Simulation summary

Calculations on the reaction MoCp2H2 → MoH(C5H5)2* + H* (MoCp2H2 = bis(cyclopentadienyl)dihydridomolybdenum) at a full inhibitor layer of butanethiol (bound by BuSH → C4H9* + S* + ½ H2; 2.7 per nm²) on bare W(110) (1.48 nm² cell) with r2SCAN+rVV10 (remark: a spectator ligand has slipped on or left its metal; an unconfirmed saddle; the inhibitors move aside, over an unknown barrier) yield a reacting Mo-H distance at the transition state of 2.10 Å and a reacting H-W distance at the transition state of 2.22 Å.